We ran DFT (r2SCAN) on a neutral vacancy on the Ba sublattice (V_Ba) in cubic Ba2ZrSnO6 (Fm-3m, no. 225) (Ba-rich limit) and found that its formation energy E_f is 9.73 eV.

When a neutral vacancy on the Fe sublattice (V_Fe) in niobium iron antimonide half-Heusler (Fe-rich limit) is calculated with DFT (r2SCAN), the formation energy E_f is 2.46 eV.

When a neutral vacancy on the Mo sublattice (V_Mo) in rhombohedral Y6MoO12 (R-3, no. 148) (Mo-rich limit) is calculated with DFT (r2SCAN), the formation energy E_f is 14.62 eV.

When a neutral vacancy on the W sublattice (V_W) in tetragonal WPt9Al2 (P4/mmm, no. 123) (W-rich limit) is calculated with DFT (r2SCAN), the formation energy E_f is -0.27 eV.

When a neutral Te vacancy in Mg3TeO6 (R-3) (site 3a at 0 0 0, Te-rich) is calculated with DFT (r2SCAN), the formation energy E_f is 11.94 eV.

When a neutral Ta vacancy in TaNb15 (Cmmm) (Ta-rich) is calculated with DFT (r2SCAN), the formation energy E_f is 2.72 eV.

When a neutral vacancy on the O sublattice (v_O) in brannerite-type zinc metavanadate (C2/m, no. 12) (O-rich chemical potentials, position 4i, (x, y, z) = (0.35, 0, 0.89)) is calculated with DFT (r2SCAN), the formation energy E_f is 3.09 eV.

When a neutral vacancy on the Ca sublattice (V_Ca) in monoclinic Ca2Ir2Si (C2/c, no. 15) (Ca-rich limit) is calculated with DFT (r2SCAN), the formation energy E_f is 2.71 eV.

We ran DFT (r2SCAN) on a neutral Ge vacancy in YRhGe2 (Immm) (site 4i at 0 0 0.42, Ge-rich) and found that its formation energy E_f is 2.19 eV.

We ran DFT (r2SCAN) on a neutral Ga vacancy in Sc3Mn2Ga9 (Immm) (site 8l at 0 0.29 0.14, Ga-rich) and found that its formation energy E_f is 1.01 eV.

When a neutral Mo vacancy in W3Mo (Immm) (Mo-rich) is calculated with DFT (r2SCAN), the formation energy E_f is 3.58 eV.

We ran DFT (r2SCAN) on a neutral vacancy on the Gd sublattice (V_Gd) in triclinic Gd3CuO6 (P-1, no. 2) (Gd-rich chemical potentials, position 2i, (x, y, z) = (0.39, 0.47, 0.73)) and found that its formation energy E_f is 11.97 eV.